Calculated properties

## decomposition of *HCOOH to *HCO and *OH on C6H6-modified Mo(321) (C6H6 coverage 1.2 nm⁻²), 1.67 nm² cell
harmonic transition-state theory on rev-vdW-DF2 results
remark: this method missed its lab check on clean surfaces' barriers; any barrier to entering the layer is left out
log₁₀ of the reaction probability per gas-surface collision at 300 °C, without blocking by the layer: 0.0

## HfSiO4 [I4_1/amd], Gd_Si center
G₀W₀@r²SCAN + r²SCAN relaxation energies results
remark: the carriers may be the host's own; a charge may not be stable; the host's gap may be too narrow; the carriers probably lie mostly on the host's atoms; not converged with the cell's size; not checked against measurements; 4f levels left out
E(+3/+2) - E_VBM: 0.81 eV

## Ru(acac)3* → Ru(acac)2* + acac* step on ruthenium (10-15) bearing 1.2 adsorbed acetylacetonate per nm², 1.69 nm² cell, acac: acetylacetonate
harmonic transition-state theory on RPBE//rev-vdW-DF2 results
remark: the barrier may be far too high, as the path may not begin at the reactant's lowest pose; may be too fast, as any rise to the separated fragments isn't counted
log₁₀ of the reaction probability per gas-surface collision at 300 °C, without blocking by the layer: -21.4

## oxidation of the Si-C bond of Si(OH)F2-CH3 (model cluster, low-k organosilicate) by aqueous HO2⁻, 3 further explicit waters, etchant at 1 mol/L, multistep oxidation
LC-ωPBE-D3(BJ)/SMD//B3LYP-D4 results
remark: this method missed its lab check; the change with temperature is unreliable
log10 k (Eyring, per bond, k in s⁻¹, 80 °C, 1 M etchant): -8.5